{"formula": "the gas-phase dissociative ionization e⁻ + MgCp(CF3) → Mg(CF3)⁺ + Cp + 2 e⁻", "xc": "B2GP-PLYP-D3(BJ)//ωB97X-D3(BJ)", "remark": "not checked against measurements", "0 K thermochemical limit for the reaction [eV]": 11.20}
{"formula": "amorphous indium gallium zinc oxide with an atomic ratio of In:Ga:Zn = 10:1:1", "case": "O atom (bonded to 3 In; 2.68 Å from the defect) at an O vacancy holding one H (charge -1; as H on metal; the missing O was bonded to 3 In and 1 Zn; nearest metals In at 2.1 Å, In at 2.1 Å, Zn at 2.2 Å, In at 2.6 Å and Zn at 3.7 Å)", "xc": "r2SCAN meta-GGA", "remark": "such values missed their lab check; a learned potential made the glass; it may ionize in a larger cell; metals trap two of the electrons, and in HSE06 such forms are almost never as stable as charge +1", "oxygen-17 quadrupolar coupling C_Q [MHz]": 5.69, "electric field gradient asymmetry parameter": 0.11}
{"formula": "a-SiO2 (4.1 OH/nm²)", "case": "band of the O-H stretch of hydrogen-bonded OH bonded to Si (the higher in wavenumber of 2 such; one mode per cell) at the reacting site before the step O-H* + O-Hf(OH)3* → (O)2Hf(OH)2* + H2O (earlier: HfCl4 binds at O-H and loses Cl as HCl, then H2O replaces the grafted group's Cl with OH, releasing HCl (three times)), simulation cell of 1.5 nm²", "xc": "r²SCAN+rVV10", "remark": "such values missed their lab check in r2SCAN+rVV10; one small patch, and a learned potential made the glass", "harmonic vibrational frequency [1/cm]": 3551, "vibrational wavenumber in the harmonic approximation with hydrogen exchanged for deuterium [1/cm]": 2590}
{"formula": "amorphous-phase Al3O3N", "case": "reaction Al-O + H2 → Al-H + H-O of one molecule with one Al-O bond, one site selected as typical, initial bond length 1.79 Å, attacked Al linked to 2 O and 2 N, leaving-group O to 3 Al at 119° and 139° to the bond being broken", "xc": "transition-state theory on r²SCAN+rVV10", "remark": "not checked against measurements; a learned potential made the glass; other bonds change too; may be several orders of magnitude too high; the search is unsure in glasses with a metal; rough, as the saddle's unstable mode wasn't resolved; the attacked bond doesn't fully break; no tunnelling or back reaction", "common logarithm of the rate per bond in s⁻¹ at sorption equilibrium with 1 bar of gas at 25 °C": -42.0}
{"formula": "non-crystalline Ga-Zn oxide of metal composition Ga:Zn = 2:1", "case": "O atom (of those within 4 Å) whose 1s level changes most at an O vacancy (charge +2)", "xc": "LAK ΔSCF on r²SCAN geometries", "remark": "not checked against measurements; a learned potential made the glass; some sites include a lasting rearrangement of the glass", "1σ of the O 1s CLS (N = 34 sites) [eV]": 0.50}
{"formula": "F/a-HfO2 at 6.7 F atoms nm⁻²", "case": "surface Hf atom (bonded to 5 O and F, and to C of the adsorbate; 3.4 Å below the adsorbate-free surface's top heavy atom) beside intact adsorbed Ru(EtCp)2, θ = 0.84 nm⁻²", "xc": "HSE06 ΔSCF on r²SCAN+rVV10 geometries", "remark": "its lab check passed, but had no case like this; one small patch, and a learned potential made the glass; the surface is metastable, as it has a lower form; its calibration, in a metal, may not carry over; less sure, as electrons probably drifted into a level that the hole pulls down; less sure for a transition metal in a compound", "Hf 4f7/2 BE (vs. E_vac of the adsorbate-free surface, one-point calibration to experiment) [eV]": 22.52}
{"formula": "Ga2O3 with an amorphous structure", "case": "Ga atom (bonded to 5 O at 1.83 to 2.03 Å), undefected host, quenched structure no. 5", "xc": "r²SCAN with semicore states", "remark": "such values missed their lab check; a learned potential made the glass", "⁷¹Ga QCC (C_Q) [MHz]": 15.3}
{"formula": "SiO2/Si(001) (model 3)", "case": "regular Si-Si bond with added NH (charge 0; 1.2 Å into the Si from the interface; nearest its centre are N at 0.2 Å, H at 1.1 Å and Si at 1.6 Å) in a stack", "xc": "PBEsol on HSE06 geometries", "remark": "atoms' shifts narrowly missed their lab check; one small model of the interface", "defect-induced initial-state ΔEB(Si 2p) for one atom at a distance of 3.1 Å from the defect center [eV]": 0.11, "defect-induced Si 2p BE shift without final-state effects (one atom 3.2 Å from the defect center, lower signed value of the 2 site types there) [eV]": -0.23, "initial-state Si 2p core-level shift (CLS) in binding energy due to the defect for a single atom at 3.2 Å from its centre (higher in value of 2 inequivalent sites there) [eV]": -0.02, "defect-induced initial-state ΔEB(O 1s) for one atom at a distance of 3.4 Å from the defect center [eV]": 0.15, "defect-induced initial-state ΔEB(Si 2p) for one atom at a distance of 3.4 Å from the defect center [eV]": 0.03, "defect-induced initial-state ΔEB(Si 2p) for one atom at a distance of 3.6 Å from the defect center [eV]": 0.01}